Computed values

* LaOsPtSi2 in I-4m2, no. 119: r2SCAN+rVV10 volume 18 Å³ per atom
* ZrSnF6 in R-3, no. 148: HSE06 computed band gap 5.6 eV
* K2Ti2O5 in C2/m, no. 12: r2SCAN density 3.01 g/cm³, energy above competing phases 0 meV/atom, cohesive energy 5.72 eV/atom
* K2MnAsCl in P4/nmm: HSE06 computed least direct gap 1.61 eV